Computed values

At the DD-PBE0 on HSE06 geometries level, the tantalum-fluorine pair (Ta_Hf–F_O) in HfZrO₄ [Pc, #7] (polar orthorhombic phase, Hf and Zr in alternate (001) planes, charge -1, spin 1/2, on the O site with 2 Hf and 2 Zr at a mean 2.19 Å, about C1 symmetry, nucleus: O with 1 Hf at 2.09 Å, 1 Ta at 2.09 Å and 1 Zr at 2.13 Å, 2.09 Å from the atom with the most spin) (remark: this charge is never the stable one) shows a ¹⁷O hyperfine coupling (Axx + Ayy + Azz)/3 of -9.48 MHz, a ¹⁷O anisotropic hfi parameter (A∥ − a)/2 of -5.90 MHz, an e²qQ/h for ¹⁷O of 2.51 MHz and a ∫(ρ↑ − ρ↓) dV over the atom's Voronoi cell of 0.067 electrons.

At the r²SCAN on HSE06 geometries level, Hf on Al's site next to a vacancy of N in wurtzite AlN [P63mc] (charge 0, spin 1, about Cs symmetry, nucleus: Al with 3 N at 1.90 to 1.92 Å, 2.92 Å from the atom with the most spin, mean of 2 alike) (remark: the isotropic part lacks core polarization) shows an a_iso(²⁷Al) of 100 MHz and a ²⁷Al anisotropic hyperfine constant b (A∥ = a + 2b) of 8.64 MHz.

At the r²SCAN on HSE06 geometries level, manganese on the lanthanum site (Mn_La) in hexagonal La₂O₃ [P-3m1, #164] (charge +2, spin 1, about C3v symmetry, nucleus: O with 6 La at 2.46 to 2.86 Å, 5.83 Å from the atom with the most spin, mean of 3 alike) (remark: in a test radical the isotropic part was over 25% off the all-electron value) shows a ¹⁷O hyperfine coupling (Axx + Ayy + Azz)/3 of -0.55 MHz and a ¹⁷O anisotropic hfi parameter (A∥ − a)/2 of -0.25 MHz.

According to HSE06, tungsten on the silicon site (W_Si) in β-SiC (3C polytype, charge 0, spin 1, about Td symmetry, nucleus: C with 4 Si at 1.89 Å, 3.61 Å from the atom with the most spin, mean of 12 alike) has a ¹³C hyperfine tensor eigenvalue with the smallest absolute value of 0.45 MHz, an intermediate-magnitude principal value of the ¹³C hyperfine tensor of -0.62 MHz, a principal ¹³C hyperfine coupling constant of largest magnitude of -0.66 MHz and a core spin-polarisation contribution to the ¹³C Fermi contact term of 0.03 MHz.

At the PBEsol ΔSCF on r²SCAN+rVV10 geometries level, a C atom (bonded to 3 C and Ru) of intact adsorbed Ru(EtCp)2 on clean (111) surface of rhodium (surface concentration Γ = 1.01 nm⁻²) (remark: not checked against measurements; partly dissociated, with a bond stretched by over 18%; a charge-transfer final state, so the main line may lie higher) shows a core-level C 1s binding-energy shift (relative to C bonded to 3 C and Ru in gaseous Ru(EtCp)2, after adding the adsorbate-free surface's work function) of -0.05 eV.

At the HSE06 level, Ga on Sn's site next to Ta on Sn's site in rutile SnO2 [P42/mnm] (charge +1, spin 1/2, about Cs symmetry, nucleus: Sn with 6 O at 2.05 to 2.09 Å, 4.86 Å from the atom with the most spin, mean of 2 alike) (remark: the isotropic part lacks core polarization) shows a ¹¹⁹Sn isotropic hyperfine parameter of 12.4 MHz and an A_dip(¹¹⁹Sn) (A∥ = A_iso + 2A_dip) of -0.62 MHz.

At the B2GP-PLYP-D3(BJ)//ωB97X-D3(BJ) level, the gas-phase dissociative ionization e⁻ + Pt(MeCp)Me2(NH2) → PtMe2(NH2)⁺ + MeCp + 2 e⁻ (remark: not checked against measurements) shows a thermochemical threshold at 0 K of 10.03 eV.

According to HISS + one-dimensional multiphonon theory with HSE06 coupling, Fe on Mg's site in MgO [Fm-3m] (net spin 4 μB at charge +2 and 5 μB at charge +1) (remark: other routes probably dominate; such values missed their lab check badly, and real capture can be far faster) has a direct multiphonon hole capture cross-section at 300 K, charge state +1 of 1.4e-23 cm².

According to r²SCAN+rVV10, the reaction Si(SiH3)4(g) → Si(SiH3)3* + SiH3* (dissociative adsorption) at neighbouring atoms of two dimers in one row (bare Si and bare Si) on otherwise hydrogen-terminated Si(001) 2x1 surface (lateral cell area of 2.36 nm²) has a Si–Si interatomic distance in the product geometry, shorter of the two new bonds of 2.33 Å and a d_Si–Si in the final state (FS), longer of two bonds formed of 2.37 Å.

At the r²SCAN molecular dynamics level, one impact of a neutral 25 eV Ar atom on hydroxylated monoclinic HfO2(-111), with 2.3 terminal OH and 2.3 bridging OH per nm², after adding 3.1 HF per nm² (normal incidence, aimed 0.1 Å from the highest Hf atom, on a line passing 0.69 Å from an F 0.3 Å above the top and 0.10 Å from an Hf 1.6 Å below the top, slab at 0 K, depths below the host's highest atom, negative above it) (remark: one trajectory, not a mean) shows a projectile depth d(t = 58.3 fs) of -0.13 Å, a projectile depth d(t = 96.4 fs) of -0.74 Å, a projectile depth d(t = 118.4 fs) of -1.31 Å, a projectile depth d(t = 140.4 fs) of -1.92 Å and a projectile depth d(t = 181.6 fs) of -3.06 Å.

At the ωB97M-V//ωB97X-D3(BJ) level, gaseous Mn(OH)(hfac) (name: (hexafluoroacetylacetonato)(hydroxo)manganese) (remark: not checked against measurements) shows a vertical ionization energy of 9.78 eV and an ionization energy (adiabatic) of 8.71 eV.

At the harmonic transition-state theory on r²SCAN+rVV10//rev-vdW-DF2 level, the reaction Cu(hfac)2* → Cu(hfac)* + hfac* on Al-terminated θ-CuAl2(001) precovered with 1.6 CH3CH(CH2)CH3 per nm² (1.83 nm² cell, hfac: hexafluoroacetylacetonate) (remark: the same calculation in rev-vdW-DF2 missed its lab check on clean surfaces' barriers; the surface itself rearranges; an adsorbed state may be short-lived; it may split as it lands; the layer has a lower arrangement that the search missed; the saddle has no imaginary mode on a rigid slab; may be too fast, as any rise to the separated fragments isn't counted) shows a log10 kf(200 °C) in s⁻¹ of 11.7, a log10 kf(300 °C) in s⁻¹ of 11.8 and a log10 kf(400 °C) in s⁻¹ of 11.9.

According to r²SCAN+rVV10, anatase TiO₂ (101) (bulk I41/amd, free-standing slab, 6 cation layers) (La,F co-doped 2×1 cell, 1 La on Ti and 1 F on O per 39 Å² cell, bare, dopants in the outermost cation layer) (remark: not checked against measurements) has a shortest d(La–F) of 2.27 Å and a mean Δ(bond vector) far from dopants of 0.01 Å.

According to rev-vdW-DF2//r²SCAN+rVV10, the etch step (*O)2SiF2 + HF(g) + NH3(g) → (*O)SiF3 + *OH + NH3(g) (HF breaking the Si-O back bond, with NH3 as the proton's relay; once the site has reacted with 1 HF) on a-SiO₂ with a free-OH surface coverage of 1.4 groups/nm² (central Si with r(Si–F) = 1.58, 1.58 Å and r(Si–O) = 1.59, 1.60 Å before reaction, scissile bond 1.60 Å, A_cell = 1.45 nm²) (remark: not checked against measurements; one patch of a glass that a learned potential made; one site of one small amorphous model; the surface is metastable, as it has a lower form) has an overall reaction energy (isolated reactants to isolated products) of -0.32 eV, an overall reaction energy at the best site identified (reactants and products both separated) of -0.57 eV and a final-state energy relative to the separated reactants (products still adsorbed) of -1.01 eV.

According to r²SCAN+rVV10, the NO/GaN(10-10) adsorption system with a bare substrate (non-dissociative adsorption, θ = 1.01 nm⁻²) (remark: not checked against measurements) has an adsorption energy, defined as E(adsorbate/surface) − E(surface) − E(free adsorbate) of -1.06 eV.

According to HISS, the vacancy-selenium pair (V_As–Se_As) in ZB GaAs (spin magnetic moments of 0 and 1 μB in charge states +2 and +1, respectively) (remark: one charge is never the lowest (negative U); the pair isn't bound at some charges; one vibration describes it poorly; such barriers missed their lab check, and real ones can be far lower) has an Eb (Marcus), electron capture, q = +2 of 0.04 eV, a classical barrier to hole trapping by the defect in charge state +1, from configuration-coordinate curves of 0.14 eV and an activation barrier for capture of a hole at charge +1, Marcus model of 0.03 eV.